monoclinic HfO2 (space group P21/c), Li on Hf's site, charge -1, atom: Hf with 6 O at 2.04 to 2.20 Å, 3.7 Å from the defect | r2SCAN | Bader charge of Hf (ground state) 2.61 e | change in the Bader charge of Hf (from the perfect crystal) -0.04 e